Calculated properties

When lead tetraborate (PbB4O7) (Pmn2_1) is calculated with r2SCAN with spin-orbit coupling, the Rashba character of the spin texture around the conduction band minimum in r²SCAN is 0.00 % and the valley splitting at the valence band maximum (r2SCAN) is 0.000 meV.

When Ca5Ag12CdTe12 (P-31m) is calculated with r2SCAN with spin-orbit coupling, the Rashba character of the spin texture around the conduction band minimum in r²SCAN is 0.00 % and the valley splitting at the valence band maximum (r2SCAN) is 0.000 meV.